Simulation summary

Cd2SnSiP4 (I-4), Cu on Cd's site
functional: the study of a defect (r²SCAN, against HSE06's band edges)
formation energy of the defect with the Fermi level at mid-gap, under growth conditions that favour it: 0.32 eV

AgCd2AlTe4 (I-42m), interstitial Cd
functional: the study of a defect (r²SCAN+rVV10, against HSE06's band edges)
formation energy of the defect with the Fermi level at mid-gap, under growth conditions that favour it: 2.24 eV
formation energy of the interstitial with the Fermi level at midgap, referenced to the pure element: 1.54 eV

beta-SnS, Ni interstitial defect
functional: the study of a defect (r²SCAN+rVV10, against HSE06's band edges)
formation energy of the defect with the Fermi level at mid-gap, under growth conditions that favour it: 0.93 eV
formation energy of the interstitial with the Fermi level at midgap, referenced to the pure element: 0.54 eV

Lu3Ga5O12 (Ia-3d), interstitial Mg
functional: the study of a defect (r²SCAN, against HSE06's band edges, with one trapped carrier's self-interaction removed)
formation energy of the defect with the Fermi level at mid-gap, under growth conditions that favour it: 1.99 eV
formation energy of the interstitial with the Fermi level at midgap, referenced to the pure element: -0.44 eV

Mg2Sn2AsP3 (C2), Ni on Mg's site
functional: the study of a defect (r²SCAN+rVV10, against HSE06's band edges)
formation energy of the defect with the Fermi level at mid-gap, under growth conditions that favour it: 1.56 eV
defect formation energy at mid-gap on the lowest-energy site under the most favorable growth conditions: 1.56 eV

stannite-type CuZn2InS4, Co incorporated on the In sublattice
functional: the study of a defect (r²SCAN, against HSE06's band edges)
formation energy of the defect with the Fermi level at mid-gap, under growth conditions that favour it: 0.29 eV

PbAs2O6 (P-31m), Ge on As's site
functional: the study of a defect (r²SCAN+rVV10, against HSE06's band edges)
formation energy of the defect with the Fermi level at mid-gap, under growth conditions that favour it: -0.08 eV

cubic SrTiO3 (Pm-3m), N incorporated on the O sublattice
functional: the study of a defect (r²SCAN, against HSE06's band edges)
formation energy of the defect with the Fermi level at mid-gap, under growth conditions that favour it: 1.84 eV